Simulation summary

orthorhombic InAg4 [Ccce]
functional: DFT-PBE
density of electronic states g(E) within roughly 0.2 eV on either side of the Fermi level: 0.278 states/eV per atom